Simulation summary

Ti2NBr (Pmm2) / PBE / unit-cell parameter a 3.034 angstrom / b lattice parameter 3.142 angstrom / c-axis lattice parameter 5.997 angstrom / density ρ 5.507 g/cm³ / mean nearest-neighbour distance 2.297 angstrom / shortest Br–neighbor distance in the first coordination shell 2.680 angstrom
Li₂PdAl (F4̄3m) / PBEsol (remark: doubtful) / DOS within ~0.2 eV of EF 0.366 states/eV per atom / mean Fermi velocity ⟨vF⟩ 8.543 10⁵ m/s / intraband plasma frequency ωp (isotropic average) 7.426 eV / orientationally averaged ρλ figure of merit 8.216 10⁻¹⁶ Ω m²
HfTiBr₈ (P2), on the lattice of HfTiCl8 / PBE+D3(BJ) / mean nearest-neighbour distance 2.454 angstrom / mean first-shell distance at the Br site 2.551 angstrom
Al₄PAs₂Sb (Pmm2) / PBEsol / lowest zone-center optical phonon frequency (negative if imaginary) 62.08 1/cm